rev-vdW-DF2 predicts that Zn(C2H5)2/Ru(0001) (clean surface) (coverage 0.63 per nm², reacted: split into ZnC2H5 (on Ru) and C2H5 (on Ru), 1 Zn-C bond opened) has a length of the shortest adsorbate-to-surface C-Ru bond of 2.18 Å.
rev-vdW-DF2 gives CO adsorbed on bare RuAl(110) (coverage 1.00 per nm², intact) a length of the shortest adsorbate-to-surface C-Ru bond of 1.88 Å.
rev-vdW-DF2 gives CN adsorbed on Ru/Si-terminated CsCl-type RuSi(110) a d(C_ads–Ru_surf), shortest of 2.02 Å, a d(N_ads–Ru_surf), shortest of 2.49 Å and a C–N bond length in the adsorbate of 1.19 Å.